We ran BLYP+D3(BJ) on ordered MgTe0.25Se0.75 (Pm-3m) and found that its excess enthalpy over a mechanical mixture of Fm-3m MgSe and Fm-3m MgTe is 45.21 meV/atom.
We ran HSE06 on PdAg3N (Pm-3m) and found that its density of electronic states g(E) within roughly 0.2 eV on either side of the Fermi level is 0.050 states/eV per atom, its modulus of rigidity (Hill average) is 41.88 GPa, its isotropic Young's modulus in the Voigt–Reuss–Hill (VRH) scheme is 111.9 GPa, its elastic stiffness c11 is 199.5 GPa, its elastic stiffness c12 is 70.04 GPa and its elastic stiffness c44 is 31.07 GPa.